LuPt$_2$Si$_2$ (P4/nmm), neutral Pt monovacancy (VPt) (5-fold site), cell size N$_{atoms}$ = 30 by GAM => density of states within about 0.4 eV of the Fermi level 0.471 states/eV per atom